Crystal & Space group & Functional & Remark & Highest phonon wavenumber at q = 0 (without LO–TO splitting) [cm⁻¹] \\
\hline
CaAu2Ge2 & I4/mmm & r²SCAN & without LO-TO splitting & 243 \\
Ba$_2$AgCuS$_4$ & P4/mmm, #123 & HSE & without LO-TO splitting & 289 \\